{"compound": "yttria", "space_group": "R-3c", "system": "(11-20) biaxial strain, ε∥ = -2.4%, ε⊥ = 0", "method": "PBE0@PBE", "computed band-gap energy [eV]": 6.90, "expt.": "unstrained Y2O3 (Ia-3): band gap 5.6 eV (approximate)"}